CoAlO3 (C2/m); r²SCAN+U; calculated density 4.77 g/cm³; decomposition energy (negative if stable) 88 meV atom⁻¹
ScGa2N3 (Imm2); r2SCAN; calculated density 5.23 g/cm³; decomposition energy (negative if stable) 368 meV atom⁻¹; cohesive energy per atom 4.81 eV per atom
CuCoB2O5 (P-1); r²SCAN+U; calculated density 4.23 g/cm³; decomposition energy (negative if stable) 78 meV atom⁻¹
PtSi2As4 (R-3m); r²SCAN+rVV10; calculated density 6.06 g/cm³; decomposition energy (negative if stable) 141 meV atom⁻¹; cohesive energy per atom 4.18 eV per atom; total density of states (TDOS) at E_F 0.09 per eV per atom
MnPt2B (R3m); r2SCAN; calculated density 14.08 g/cm³; decomposition energy (negative if stable) 156 meV atom⁻¹; cohesive energy per atom 5.53 eV per atom; total density of states (TDOS) at E_F 0.25 per eV per atom
Ba4Mn2TaSbO11F (Cmc21); r2SCAN; calculated density 6.71 g/cm³; decomposition energy (negative if stable) 43 meV atom⁻¹; cohesive energy per atom 5.65 eV per atom
Hf2B (Pnma); r2SCAN; calculated density 12.58 g/cm³; decomposition energy (negative if stable) 21 meV atom⁻¹; cohesive energy per atom 6.82 eV per atom; total density of states (TDOS) at E_F 0.41 per eV per atom
Ba3Si(BF4)4F6 (P1); r2SCAN; calculated density 3.91 g/cm³; decomposition energy (negative if stable) 9 meV atom⁻¹; cohesive energy per atom 5.41 eV per atom
CrNiAg2 (Pma2); r2SCAN; calculated density 9.24 g/cm³; decomposition energy (negative if stable) 61 meV atom⁻¹; cohesive energy per atom 3.41 eV per atom; total density of states (TDOS) at E_F 0.46 per eV per atom
BaSrIn2Se5 (Pbca); r2SCAN; calculated density 5.18 g/cm³; decomposition energy (negative if stable) 29 meV atom⁻¹; cohesive energy per atom 3.85 eV per atom
BaTeO2(SO4) (P21); r²SCAN+rVV10; calculated density 4.86 g/cm³; decomposition energy (negative if stable) 43 meV atom⁻¹; cohesive energy per atom 4.77 eV per atom
Nb3GaGe (Pmc21); r2SCAN; calculated density 8.37 g/cm³; decomposition energy (negative if stable) -5 meV atom⁻¹; cohesive energy per atom 5.71 eV per atom; total density of states (TDOS) at E_F 0.33 per eV per atom
HoNiPb5 (C2/m); r2SCAN; calculated density 11.17 g/cm³; decomposition energy (negative if stable) 39 meV atom⁻¹; total density of states (TDOS) at E_F 0.50 per eV per atom
LaNbO (P4/nmm); r2SCAN; calculated density 5.92 g/cm³; decomposition energy (negative if stable) 437 meV atom⁻¹; cohesive energy per atom 6.01 eV per atom; total density of states (TDOS) at E_F 0.45 per eV per atom
boron trioxide (Pbcn); r2SCAN; calculated density 3.09 g/cm³; decomposition energy (negative if stable) 23 meV atom⁻¹; cohesive energy per atom 6.70 eV per atom [measured: B2O3 (amorphous, vitreous): density 1.8766 g/cm³ (273 K); B2O3 (phase not stated): cohesive energy 3145.7 kJ/mol (298 K, standard enthalpy of atomisation)]
Cr6Si5 (Ibam); r2SCAN; calculated density 5.57 g/cm³; cohesive energy per atom 4.23 eV per atom; total density of states (TDOS) at E_F 0.428 per eV per atom
Mn2GeSe5 (P-3); r²SCAN+rVV10; calculated density 5.43 g/cm³; decomposition energy (negative if stable) 35 meV atom⁻¹; cohesive energy per atom 3.63 eV per atom; total density of states (TDOS) at E_F 0.31 per eV per atom
Al2ZrO5 (C2/c); r2SCAN; calculated density 4.09 g/cm³; decomposition energy (negative if stable) 170 meV atom⁻¹; cohesive energy per atom 6.69 eV per atom
K8Ti9Te18 (Cm); r²SCAN+rVV10; calculated density 4.79 g/cm³; decomposition energy (negative if stable) 12 meV atom⁻¹; cohesive energy per atom 3.78 eV per atom; total density of states (TDOS) at E_F 0.13 per eV per atom
Mn4NiIr (P4/mmm); r2SCAN; calculated density 9.67 g/cm³; decomposition energy (negative if stable) 58 meV atom⁻¹; cohesive energy per atom 4.40 eV per atom; total density of states (TDOS) at E_F 0.42 per eV per atom
Cu2MoO6 (Pbcn); r2SCAN; calculated density 5.82 g/cm³; decomposition energy (negative if stable) 122 meV atom⁻¹; cohesive energy per atom 4.54 eV per atom
RbBaNbO4 (P212121); r2SCAN; calculated density 4.69 g/cm³; decomposition energy (negative if stable) -9 meV atom⁻¹; cohesive energy per atom 5.80 eV per atom
orthorhombic Ag3Sn; r²SCAN+rVV10; calculated density 9.95 g/cm³; cohesive energy per atom 3.24 eV per atom; total density of states (TDOS) at E_F 0.262 per eV per atom [measured: density 9.83 g/cm³ (aged filings)]
MgMnTa2Se6 (P1); r²SCAN+rVV10; calculated density 6.95 g/cm³; decomposition energy (negative if stable) 48 meV atom⁻¹; cohesive energy per atom 4.81 eV per atom; total density of states (TDOS) at E_F 0.30 per eV per atom